When Ga3Se2S [P3m1, trigonal] (+1.5% (0001) biaxial strain, out-of-plane dimension fixed) is calculated with TASK, the hole effective mass mh* harmonically averaged over directions is 0.606 m₀.
We ran r2SCAN+rVV10 on α-tungsten hexachloride (under 4.5 GPa) and found that its hole effective mass mh* harmonically averaged over directions is 0.655 m₀.